Simulation summary

formula & system & functional & remark & result \\
\hline
MoO$_{2}$Cl$_{2}$ on the fluorinated anatase TiO$_{2}$(001) surface (terminal F, 4.7 per nm²) & coverage 0.78 per nm², intact & r2SCAN+rVV10 & the real surface's reconstruction is left out & net Bader charge of the adsorbate -0.05 e; vacuum-level change caused by the adsorbate -0.28 eV \\
(0001) face of beta-Si$_{3}$N$_{4}$ carrying 6.0 NH$_{2}$ sites and 6.0 NH sites per nm² & band of the symmetric N-H stretch of weakly hydrogen-bonded NH2 bonded to Si (5 modes per cell) at the reacting site before the step N-MoF5* + NH3 → N-MoF4(NH2)* + HF (earlier: MoF6 binds at N-H and loses F as HF; one surface proton had also moved), 1.5 nm² cell & PBEsol & such values missed their lab check in r2SCAN+rVV10 & ω$_{harm}$ (intensity-weighted mean) 3407 cm-1 \\
MgF$_{2}$ (110) surface & reaction Mg(SCH3)2* → Mg vacancy + Mg(SCH3)2(g) at a top Mg atom (originally bonded to 5 F), 1.58 nm² cell & r2SCAN+rVV10 & not checked against measurements; a state may be metastable & energy change on desorption of the etch product 4.85 eV \\
model 2 of the amorphous SiO$_{2}$/amorphous InGaZnO$_{4}$ heterostructure & Si atom (bonded to 1 H at 1.53 Å and 3 O at 1.58 to 1.60 Å; bonded to the added H; 3.4 Å into the amorphous SiO2 from the interface) at an O vacancy with added 2 H (charge +2; 1.1 Å into the amorphous SiO2 from the interface) in a stack & r2SCAN ΔSCF on HSE06 geometries & atoms' shifts narrowly missed their lab check; one small model of the interface; the frozen core made Si's shifts 12% too large in test molecules & Si 2p CLS vs. the same atom with the defect absent 1.65 eV \\
single S atom on free-standing single-layer 1H-WSe$_{2}$ with a monovacancy in the upper Se plane & where it lands from above & HSE06-D3(BJ) on r2SCAN+rVV10 geometries & - & theoretical E$_{g}$ at Γ (80-atom periodic sheet) 2.02 eV \\
partially F-terminated AlN(0001) (three F to every four top Al atoms) & C atom (bonded to H, N and C; C-N 1.35 Å, C-C 1.37 Å) of intact adsorbed pyridine, coverage 1.00 per nm² & HSE06 ΔSCF on r2SCAN+rVV10 geometries & not checked against measurements; the slab has an unscreened polarization field; a bond of the surface opens & C 1s CLBE shift referenced to the C bonded to H, N and C in the free pyridine molecule 0.55 eV \\
adsorbate-free amorphous HfO$_{2}$ & etch step ClF3(g) → ClF (near the surface, with no covalent bond to it) + F (on 1 Hf) + F (on 1 O) (ClF3 breaking its Cl-F bond), 1.19 nm² cell & rev-vdW-DF2//r2SCAN+rVV10 & not checked against measurements; one patch of a glass that a learned potential made & ΔE of the same dissociation (separated reactants → most stable product found, not necessarily bonded as written) -2.71 eV \\
MgAl$_{2}$O$_{4}$ spinel & Ar interstitial, with the pure elements as reservoirs & r2SCAN with HSE06 band edges & not converged with the cell's size; a lower state may be missing; not checked against measurements & formation energy with the Fermi level at midgap 9.00 eV; most stable charge state with the Fermi level at midgap 0.00 e \\
pristine Rh(111) surface & reaction WCl4* → WCl3* + Cl* (further dissociation; following WCl5 → WCl4* + Cl*; the grafted W is bonded to four Rh of the surface), 0.99 nm² cell & r2SCAN+rVV10 & not checked against measurements; r2SCAN+rVV10's magnetism here may be an artefact & ΔE‡ 0.19 eV \\
Si(111), with one OH on each top Si atom & band of the torsion of OH bonded to Si (mixed with the Mo-Cl stretch of Cl bonded to Mo; the lower in wavenumber of 2 such; one mode per cell) at the reacting site after the step O-H* + MoO2Cl2 → O-MoO2Cl* + HCl, 1.2 nm² cell & r2SCAN+rVV10 & not checked against measurements; an idealized termination; the product may have lower forms & surface-normal component of the infrared intensity per cell 7.6 km/mol \\
the reaction Al(C2H5)Cl* → AlCl* + C2H5* on Al/Ru-terminated RuAl(110) & - & optB88-vdW//rev-vdW-DF2 & the same calculation in rev-vdW-DF2 missed its lab check; an earlier saddle may be higher & intrinsic activation energy of the surface step, from the adsorbed reactant 0.35 eV \\
single Mg adatom on bare CoSi2(111), ending in a Si-Co-Si trilayer & unreacted with the surface & RPBE & the same calculation in r2SCAN+rVV10 missed its lab check & energy required to remove the adatom from the surface to vacuum as a free atom 2.32 eV \\
δ-ZnCl2(100) & ligand transfer Cl* + Sn(acac)2 → acac* + SnCl(acac), which hands acac to a top Zn atom (originally bonded to 4 Cl), 1.82 nm² cell & r2SCAN+rVV10 & not checked against measurements & reactant adsorption energy before reaction (negative means binding) -0.65 eV; energy of the adsorbed product state with respect to the separated reactants 0.43 eV; energy of the separated products relative to the separated reactants, in the most stable surface configuration found -0.11 eV \\
gas-phase ion-pair formation e⁻ + PMe2(NEtMe) → PMe2⁻ + NEtMe⁺ (rearranged) + e⁻ & - & ωB97M-V//ωB97X-D3(BJ) & not checked against measurements & thermodynamic energy threshold E$_{thr}$ at 0 K 7.56 eV \\
Nb$_{2}$O$_{5}$ with an amorphous structure & reaction Nb-O + CH3OH → Nb-OCH3 + H-O of one molecule with one Nb-O bond, at one 2.05 Å bond picked for a low transition state, with the attacked Nb bonded to 6 O, and the leaving O to 2 Nb at an angle of 135° to the bond & r2SCAN on r2SCAN+rVV10 geometries & the same calculation in r2SCAN+rVV10 missed its lab check on reaction energies; a learned potential made the glass; the search is unsure in glasses with a metal; the attacked bond doesn't fully break & ΔE$_{rxn}$ (vs. free molecule + empty glass, negative = favourable) 0.29 eV \\
HiPr-amd adsorbed on Al-terminated Ni2Al3(10-11) & HiPr-amd: N,N'-diisopropylacetamidine & optB88-vdW//rev-vdW-DF2 & the same calculation in rev-vdW-DF2 missed its lab check & binding energy to the surface (negative if bound) -2.42 eV; E$_{form}$ (ref. CH$_{4}$(g), NH$_{3}$(g), H$_{2}$(g)) 4.21 eV \\